DFT results

Compound & Space group & System & Method & Nearest-neighbor distance of S at the dislocation core [angstrom] & Löwdin charge on S at the dislocation core [e] & Distance from the dislocation core center to the most stable site [angstrom] & ΔV/V (Voronoi) of its most favorable site in the clean core [%] \\
\hline
Nb & Im-3m & S on Nb's site at the 1/2⟨111⟩ edge dislocation, Burgers vector 1/2⟨111⟩, line along ⟨112⟩, glide plane (110), one defect per 8.0 Å of line & DFT-PBEsol & 2.44 & 0.00 & 1.0 & -3.1 \\